Computed values

Calculations on Ga5AlN6 (Pmm2) with DFT-PBEsol yield a V/N of 11.2 Å^3/atom.

With DFT-PBEsol, we obtain for CrB-type YSi a D(E) averaged from about 0.2 eV below to about 0.2 eV above E_F of 0.536 states/eV per atom, a mean magnitude of the group velocity on the Fermi surface of 4.372 10⁵ m/s, a VRH shear modulus G of 68.30 GPa, an E_Hill of 165.6 GPa, a Poisson's ratio from the Hill-averaged bulk and shear moduli of 0.212 and a longitudinal wave velocity of the polycrystalline aggregate of 6.367 km s⁻¹.

Calculations on tetragonal MnNa2RbO4 (I-4) with LDA+U yield a max. atomic spin moment m_s of 1.826 Bohr magnetons.

With PET-OMat-S (machine-learned potential), we obtain for CaPtPdGe2 (I-4m2) a compression modulus of 88 GPa.

Calculations on rhombohedral TiZnF6 (R-3) with rSCAN (remark: doubtful: it includes the strain energy of another functional's geometry) yield a heat of formation of -3.28 eV/atom.

With DFT-r2SCAN, we obtain for trigonal Al3Pt2 (P-3m1) (-2.4% uniaxial strain along [0001]) a mean transverse normal strain of 0.648 %.

Calculations on Ba2LiAg3Sn4 (P-4m2) with MS-PBEl yield a D(E) averaged from about 0.2 eV below to about 0.2 eV above E_F of 0.532 states/eV per atom.

Calculations on hexagonal CdSnSeTe (P6_3mc) with rev-vdW-DF2 yield a heat of formation of -0.27 eV/atom.